NbBaP₂O₈ (#12), uniaxial [100] strain of +1.5%; r2SCAN; longest P bond length in the first coordination shell 1.550 Å; average lateral strain -0.243 %